compound  space group  method  energy of formation [eV per atom]
rhombohedral BaCaO8S2  R-3, no. 148  RPA@r2SCAN  -2.41
CdZn3O4  P-4m2  r²SCAN  -1.49
tetragonal Ag2CuTe4V  P-42m, no. 111  HSE06  -0.29
rhombohedral PtSeSr2  R-3m, no. 166  PET-MAD-S 1.6+D3(BJ) (machine-learned potential)  -1.49
monoclinic Au2SeSnTe3Zn  Cm, no. 8  r²SCAN  -0.20
cubic InNbTi2  Fm-3m, no. 225  rMS-RPBEl  -0.14
tetragonal Al4S2SiSn  I-4, no. 82  PBEsol  -0.30
hexagonal AsN2STi4  P-6m2, no. 187  r²SCAN  -1.62